r2SCAN+rVV10 predicts that the 8-formula-unit perovskite BaTiO3 cell containing 2 Na in place of Ba and 1 vacant O site (Pm-symmetry configuration, lowest in energy of those found, stress σ = 0) (remark: not checked against measurements) has an effective coordination number of Na of 10.0, a largest displacement of Na from its ideal site of 0.25 Å, a mean bond length of Ti of 1.923 Å, a shortest bond of Ti of 1.798 Å, an effective coordination number of Ti of 4.9 and a largest displacement of Ti from its ideal site of 0.34 Å.